When Rh₄Ni₂In₂BC (space group I4/mmm) is calculated with LAK (remark: doubtful: it includes the strain energy of another functional's geometry), the energy of mixing from Rh2NiInB and Rh2NiInC in the P4/mmm structure is -3.209 meV/atom.